Simulation summary

Q: What does TASK on r2SCAN geometries give for Ti-doped 4H-SiC (P6₃mc, 3.0×10²¹ cm⁻³, 6.25% of C sites substituted) (periodically repeated neutral dopants, k site coordinated by 4 Si, r2SCAN lattice constants of the pristine host, site symmetry m, no SOC) (remark: not checked against measurements; the structure may be peculiar to so small a cell)?
A: The computed mean energy of the second-lowest Ti d level in the gap (above the valence band edge) is 2.12 eV, the computed bottom of the second-lowest Ti d level in the gap (above the valence band edge) is 1.66 eV, the computed top of the second-lowest Ti d level in the gap (above the valence band edge) is 2.77 eV, the filling of the second-lowest Ti d level in the gap is 100 % and the share on Ti of the second-lowest Ti d level in the gap is 52 %.

Q: What does DFT-r2SCAN give for Ti-doped 4H-SiC (P6₃mc, 1.3×10²¹ cm⁻³, 2.78% of C sites substituted) (periodically repeated neutral dopants, k site coordinated by 4 Si, r2SCAN lattice constants of the pristine host, site symmetry m, no SOC) (remark: not checked against measurements)?
A: The computed mean energy of the second-lowest Ti d level in the gap (above the valence band edge) is 1.86 eV, the computed bottom of the second-lowest Ti d level in the gap (above the valence band edge) is 1.66 eV, the computed top of the second-lowest Ti d level in the gap (above the valence band edge) is 1.97 eV, the filling of the second-lowest Ti d level in the gap is 100 % and the share on Ti of the second-lowest Ti d level in the gap is 48 %.